Cs2 H6 Si1 (space group #225), (110) surface plane, 11.8 Å slab
functional: PBEsol
CBM depth below vacuum: 2.0 eV